We ran optB88-vdW//rev-vdW-DF2 on decomposition of adsorbed Al(CH3)Cl2 to adsorbed AlCl2 and adsorbed CH3 on the Mo(110) surface (remark: the same calculation in rev-vdW-DF2 missed its lab check; no saddle, as the path falls straight to the products; a reactant or product has no intact minimum; further bonds break past the saddle) and found that its barrier along the proposed path, relative to the gas-phase reactant is -1.78 eV.